DFT results

Ni6PtV [P-6m2] / r2SCAN / interband ε_2 at 3 eV: 16 / interband ε_2 at 5 eV: 6.4
InO5Sr4 [I4] / r2SCAN / interband ε_2 at 0.5 eV: 0.00 / interband ε_2 at 0.75 eV: 0.00 / interband ε_2 at 1 eV: 0.00 / interband ε_2 at 1.25 eV: 0.00 / interband ε_2 at 1.5 eV: 0.00 / interband ε_2 at 2 eV: 0.00
AgCrTi [P4/nmm] / r2SCAN / interband ε_2 at 3 eV: 15 / interband ε_2 at 5 eV: 8.3
IrNbNi2 [P4/mmm] / r2SCAN / interband ε_2 at 0.5 eV: 27 / interband ε_2 at 0.75 eV: 40 / interband ε_2 at 1 eV: 34 / interband ε_2 at 1.25 eV: 45 / interband ε_2 at 1.5 eV: 45 / interband ε_2 at 2 eV: 54
Mn2NiS4 [Fd-3m] / r2SCAN / interband ε_2 at 0.5 eV: 40 / interband ε_2 at 0.75 eV: 31 / interband ε_2 at 1 eV: 21 / interband ε_2 at 1.25 eV: 15 / interband ε_2 at 1.5 eV: 11 / interband ε_2 at 2 eV: 7.8
Al3Cu2HfNiY2 [Amm2] / r2SCAN / interband ε_2 at 3 eV: 13 / interband ε_2 at 5 eV: 8.6
AuCaSn [Imm2] / r2SCAN / interband ε_2 at 3 eV: 14 / interband ε_2 at 5 eV: 5.5
Ba2RhCuZn6 [Fm-3m] / r2SCAN / interband ε_2 at 0.5 eV: 37 / interband ε_2 at 0.75 eV: 43 / interband ε_2 at 1 eV: 14 / interband ε_2 at 1.25 eV: 9.2 / interband ε_2 at 1.5 eV: 12 / interband ε_2 at 2 eV: 15